At the DFT (r2SCAN) level, BaZnAl2 (R3m) shows a ρλ product along the least favorable axis of 30.0 ×10⁻¹⁶ Ω m².
According to DFT (r2SCAN), W5CrIr6 (Immm) has a ρλ product along the least favorable axis of 19.1 ×10⁻¹⁶ Ω m².
According to DFT (r2SCAN), SrSc5Al3 (P6_3/mcm) has a ρλ product along the least favorable axis of 41.0 ×10⁻¹⁶ Ω m² and a spin polarization of the current of 13 %.
At the DFT (r2SCAN) level, Ni2IrCu (Cmmm) shows a ρλ product along the least favorable axis of 8.17 ×10⁻¹⁶ Ω m² and a spin polarization of the current of 12 %.
According to DFT (r2SCAN), W8Mo (I4/mmm) has a ρλ product along the least favorable axis of 9.27 ×10⁻¹⁶ Ω m².
At the DFT (r2SCAN) level, Sc4PdInGa2 (R-3m) shows a ρλ product along the least favorable axis of 19.0 ×10⁻¹⁶ Ω m².
At the r2SCAN+rVV10 level, La4ThP5 (I4/m) shows a ρλ product along the least favorable axis of 37.2 ×10⁻¹⁶ Ω m².
At the DFT (r2SCAN) level, CaPt2 (P63/mmc) shows a ρλ product along the least favorable axis of 25.7 ×10⁻¹⁶ Ω m².
According to DFT (r2SCAN), Y5Ru19P12 (P-62m) has a ρλ product along the least favorable axis of 71.8 ×10⁻¹⁶ Ω m².
According to DFT (r2SCAN), CrNiAl12 (Amm2) has a ρλ product along the least favorable axis of 62.4 ×10⁻¹⁶ Ω m².
At the r2SCAN+rVV10 level, LaAc2ThBi4 (P2/m) shows a ρλ product along the least favorable axis of 37.2 ×10⁻¹⁶ Ω m².
According to DFT (r2SCAN), Sr2Rh2As (C2/c) has a ρλ product along the least favorable axis of 130 ×10⁻¹⁶ Ω m².
At the DFT (r2SCAN) level, RuAs (Pnma) shows a ρλ product along the least favorable axis of 61.7 ×10⁻¹⁶ Ω m².
At the DFT (r2SCAN) level, Ce5YN6 (C2/m) shows a ρλ product along the least favorable axis of 20.5 ×10⁻¹⁶ Ω m² and a spin polarization of the current of -57 %.
According to r2SCAN+rVV10, Ba2Pt3AuBi4 (P-4m2) has a ρλ product along the least favorable axis of 42.6 ×10⁻¹⁶ Ω m².
At the DFT (r2SCAN) level, Zr5InGa2 (I4/mcm) shows a ρλ product along the least favorable axis of 28.2 ×10⁻¹⁶ Ω m² and a spin polarization of the current of 45 %.